Calculated properties

thermal ALD of Ni on Ni(111) from NiCl2, then HCOOH, doses: 10 Pa for 2 s then 100 Pa for 10 s, with 5 s purges
functional: a mean-field microkinetic model on RPBE//rev-vdW-DF2 (worse than guessing on published processes)
remark: this model missed its lab check; growth may be false or begin too cold, as the functionals may put it too far downhill; self-limited growth; not yet steady
net Ni GPC at 400 °C: 0.53 atoms/nm²

thermally activated (plasma-free) ALD of NiSi on NiSi(111) exposing both Ni and Si, half-cycles in the order NiCl2, SiH3N(CH3)2, doses: 10 Pa for 2 s then 100 Pa for 10 s, with 5 s purges
functional: a mean-field microkinetic model on optB88-vdW//rev-vdW-DF2 (worse than guessing on published processes)
remark: this model missed its lab check; growth may be false or begin too cold, as the functionals may put it too far downhill; growth from the precursor alone may be false; some by-products' volatility is assumed; saturation is unsure, as dense layers rebuild the surface; self-limited growth, off the film's composition, with solid C favoured; the amount may depend on the film's assumed reach
net Ni GPC at 200 °C: 8.8 atoms/nm²
net Si GPC at 200 °C: 13 atoms/nm²